PBEsol ΔSCF on r2SCAN+rVV10 geometries run on clean monoclinic HfO2(001) surface, F atom (bonded to S; one of 5 alike) of intact adsorbed SF6, coverage 0.95 per nm² (remark: its lab check passed, but had no case like this; the surface is metastable, as it has a lower form; less sure, as electrons probably drifted into a level that the hole pulls down) finished: core-level F 1s binding energy (from the vacuum level of the adsorbate-free surface, calibrated to one measured line) = 694.41 eV